DFT results

ωB97M(2)//PBE0-D3(BJ) run on gas-phase reaction GeF2Cl2 → GeF2Cl + Cl finished: bond dissociation enthalpy at 298 K = 387.3 kJ/mol
r2SCAN run on W in Im-3m, interstitial N, most stable site, N next to 6 W, N taken from NH3 with release of H2 (remark: this method missed its lab check on heats of solution) finished: solution energy (without zero-point energy) = 2.49 eV, solution energy (with zero-point energy) = 2.08 eV
LAK on r2SCAN geometries run on amorphous In-Zn oxide (In:Zn = 1:1), O atom (bonded to 2 In and 1 Zn; 3.21 Å from the defect) at an O vacancy (charge 0; the missing O was bonded to 1 In and 3 Zn; nearest metals Zn at 1.4 Å, Zn at 1.8 Å, Zn at 1.9 Å, In at 2.3 Å and Zn at 3.0 Å) (remark: such values missed their lab check; a learned potential made the glass) finished: quadrupole coupling C_Q of ¹⁷O = 4.40 MHz
r2SCAN+rVV10 run on a single Mo adatom on Ta(110) with Si in a quarter of its top layer (remark: this method missed its lab check on metal adatoms; the added element's arrangement is assumed) finished: adsorption energy from the free atom (negative if bound) = -5.222 eV
harmonic transition-state theory on r2SCAN+rVV10//rev-vdW-DF2 run on the reaction SiH3OC(CH3)(CHC(CH3)(O))* → SiH2OC(CH3)(CHC(CH3)(O))* + H* on Ru(0001) (remark: the same calculation in rev-vdW-DF2 missed its lab check on barriers; it probably has a faster way to split; no saddle, as the path falls straight to the products; a reactant or product has no intact minimum) finished: log10 of the backward rate constant in s⁻¹ (300 °C, per site at unit coverages) = 12.2
RPBE run on fcc aluminum, substitutional Cd dopant (remark: the same calculation in PBEsol missed its lab check) finished: relaxation volume = 7.8 Å³, slope of the formation energy with tensile biaxial strain in the (111) plane = -40 meV/%, slope of the formation energy with tensile strain under uniaxial stress along [100] = -11 meV/%
ωB97M-V/SMD//B3LYP-D4 with 12 explicit outer waters run on acid dissociation [Fe(C2H3O2)(H2O)5]²⁺ ⇌ [Fe(C2H3O2)(OH)(H2O)4]⁺ + H⁺ in water, ligand, in any protonation state: acetate (remark: this method missed its lab check; the method's mean absolute error on like measurements is 1.6 log units) finished: pKa at 25 °C = 1.6, standard Gibbs energy of reaction at 25 °C = 9.0 kJ/mol
r2SCAN+rVV10 run on bare Cu(111), reaction RuO4 → RuO3* + O* at a full inhibitor layer of pyrrole (bound by pyrrole → C4H4N* + ½ H2; 4.0 per nm²), less one molecule per cell,, 1.48 nm² cell (remark: not checked against measurements) finished: transition-state energy (relative to the separated reactants) = -2.53 eV, activation barrier (from the adsorbed state) = 1.02 eV, shift of the transition-state energy by the inhibitor (inhibited less uninhibited surface, each at its best site) = 0.28 eV
ωB97X-D3(BJ) run on gaseous RhH(CO)4⁻, doublet, rearranged, anion of: tetracarbonylhydridorhodium finished: zero-point energy = 1.107 eV
PBE0-D3(BJ)//ωB97X-D3(BJ) run on gas-phase dissociation TeH(tBu) → TeH + tBu (remark: not checked against measurements) finished: bond dissociation energy at 0 K = 1.90 eV
r2SCAN on HSE06 geometries run on monoclinic IGZO in #10, missing In atom, Ga and Zn ordered in rows, charge 0, spin 1/2, on the In site with 6 O at a mean 2.19 Å, about C1 symmetry, nucleus: O with 1 O at 1.31 Å and 1 In at 2.41 Å, part of the defect and with the most spin (remark: the state is in doubt; in a test radical the isotropic part was over 25% off the all-electron value) finished: isotropic ¹⁷O hyperfine coupling a = -71.4 MHz, axial ¹⁷O hyperfine coupling b (A∥ = a + 2b) = -84.8 MHz
PBE0-D3(BJ) run on gaseous SnF4(NMe3) finished: dipole moment = 7.35 D, HOMO energy = -9.33 eV, theoretical HOMO-LUMO gap = 7.48 eV, zero-point energy = 348.0 kJ/mol, standard entropy at 298 K = 443 J/(mol K), harmonic wavenumber of the strongest infrared band = 626 cm-1
PBEsol + Boltzmann transport with a constant mean free path run on cubic Laves phase Pd2Ca, r2SCAN-optimized geometry (remark: the same calculation in r2SCAN missed its lab check) finished: ordinary weak-field Hall coefficient at 295 K (negative if electron-like) = -0.318 ×10⁻¹⁰ m³/C
ωB97X-D3(BJ) run on gaseous Sc(NH2), name: amidoscandium finished: Hirshfeld charge on the Sc atom = 0.22 e, Hirshfeld charge on the amido ligand = -0.22 e
transition-state theory on rev-vdW-DF2//r2SCAN+rVV10 run on a-HfO2 (6.7 OH/nm²), reaction [C2F3O2]* + Hf(NMe2)4 → NMe2* + [C2F3O2]Hf(NMe2)3* (Hf(NMe2)4 = tetrakis(dimethylamido)hafnium) at a full inhibitor layer of CF3COOH (bound by CF3COOH + OH* → C2O2F3* + H2O; 4.2 per nm²), less one molecule per cell,, 1.19 nm² supercell, gas pressure 10 Pa (remark: not checked against measurements; from a constrained structure, not a true saddle; one patch of a glass that a learned potential made; the constraint may raise the top; with estimated vibrations) finished: log10 of the rate constant of the reaction from the adsorbed state in s⁻¹ (250 °C) = 1.1
PBEsol run on coincidence interface of Mo(110) with Ta-terminated WC-type TaN(0001), surface cell ratio 15:14, misorientation 0.4°, ε1 = 1.4% and ε2 = -0.7% in TaN (remark: not checked against measurements; an idealized interface) finished: work of cleaving inside the Mo, leaving its interfacial layer attached = 6.27 J/m²
scalar-relativistic r2SCAN run on phosphorus–titanium neutral-atom pair in isolation, lowest electronic state found, interaction energy divided by the bare nuclear Coulomb repulsion (remark: not checked against measurements; r2SCAN's free Ti atom has a configuration that isn't the lowest in CCSD(T)) finished: screening function (1.4 Å apart) = 0.00296, screening function (1.5 Å apart) = 0.00174, screening function (1.6 Å apart) = 0.000701, screening function (1.8 Å apart) = -0.000620, screening function (2 Å apart) = -0.00119
ωB97M-V/SMD//B3LYP-D4 run on attack of aqueous HF on Si(SiH3)2(OH)–H (molecular model of Si) with Si–H bond rupture, 3 additional explicit water molecules, 1 M etchant, associative mechanism (remark: this method missed its lab check) finished: Gibbs energy of the reactant complex relative to the separated reactants (25 °C) = 20.3 kJ/mol, Gibbs energy of the intermediate relative to the separated reactants (adduct, 25 °C) = 59.3 kJ/mol, Gibbs energy of the second transition state relative to the separated reactants (Si-H breaks and H transfer, 25 °C) = 65.5 kJ/mol, Gibbs energy of the product complex relative to the separated reactants (25 °C) = -68.9 kJ/mol
LC-ωPBE-D3(BJ)/SMD//B3LYP-D4 run on HF-induced splitting of Si(OH)3-OSiF3 (SiO2 model cluster) at its Si–O bond with H3O⁺ as co-reactant under aqueous conditions, 3 additional explicit water molecules, 1 M preassociated etchant, associative pathway (remark: this method missed its lab check) finished: Gibbs energy barrier at 25 °C (largest rise from the reactants or any minimum reached first) = 51.7 kJ/mol, log10 of the Eyring rate per bond in s⁻¹ (25 °C, 1 mol/L of preassociated etchant) = 3.7
RPBE//r2SCAN+rVV10 run on fluorinated (010)-oriented beta-phase Ga2O3, fluorine areal density 11.6×10¹⁴ cm⁻², ligand transfer F* + SiHCl(CH3)2 → H* + SiFCl(CH3)2, which hands H to a top Ga atom (originally bonded to 3 F and 2 O), in-plane supercell area: 1.37 nm2 (remark: not checked against measurements; the surface is metastable, as it has a lower form) finished: adsorption energy before reaction (negative if bound) = -0.03 eV, reaction energy (from the separated reactants to the separated products) = -0.69 eV, reaction energy (from the separated reactants to the adsorbed products, before desorption) = -0.70 eV, desorption energy of the gaseous product = 0.01 eV
transition-state theory with Eckart tunneling on ωB97M-V//ωB97X-D3(BJ) run on the gas-phase protolysis Ir(C2H4)2Cp + N2H4 → Ir(NH2NH)(C2H4)2 + CpH (remark: this method missed its lab check on rates) finished: log10 of the reaction probability per collision (100 °C, high-pressure limit) = -27.3, log10 of the reaction probability per collision (200 °C, high-pressure limit) = -22.8, log10 of the reaction probability per collision (300 °C, high-pressure limit) = -19.8, log10 of the reaction probability per collision (400 °C, high-pressure limit) = -17.7
LAK on r2SCAN geometries run on amorphous phase of In-Ga-Zn-O with 2:1:2 cation stoichiometry, Zn atom (neighbours O at 1.91, 1.92, 1.95 and 1.98 Å; nearest metal Zn at 2.81 Å; 2.4 Å from the defect) at interstitial H (charge +1; as a hydroxyl; nearest metals Zn at 2.4 Å, In at 2.5 Å, Ga at 2.5 Å, Ga at 2.5 Å and Zn at 2.6 Å) (remark: such values missed their lab check; a learned potential made the glass) finished: quadrupole coupling C_Q of ⁶⁷Zn = 17.1 MHz, field-gradient asymmetry η = 0.86
HSE06 run on α-quartz silica in #154, missing Si atom, spin state with total moment 1 μB for defect charge -3 and 0 μB for defect charge -4, metastable form of the defect at charge -4 (remark: an unsure charge correction; one vibration describes it poorly; such values missed their lab check) finished: Huang Rhys factor (charge -3, from the geometry of charge -4) = 47, effective phonon energy (charge -3, along the -3/-4 configuration coordinate) = 20 meV, Huang Rhys factor (charge -4, from the geometry of charge -3) = 75, effective phonon energy (charge -4, along the -3/-4 configuration coordinate) = 21 meV, emission width at 0 K (hole capture at charge -4) = 0.50 eV
r2SCAN on r2SCAN+rVV10 geometries run on bare Si(100) slab with p(2×2) dimer buckling, surface Si atom (bonded to 3 Si, and to Ge of the adsorbate; 0.4 Å below the adsorbate-free surface's top heavy atom) beside reacted GeCl4 (split into Cl2Ge (on Si) and 2 × Cl (on Si)), at a coverage of 0.85/nm² (remark: other products may be lower) finished: Bader charge of Si (ground state) = -0.05 e, Bader charge of Si (with the core hole, counting its charge) = -1.30 e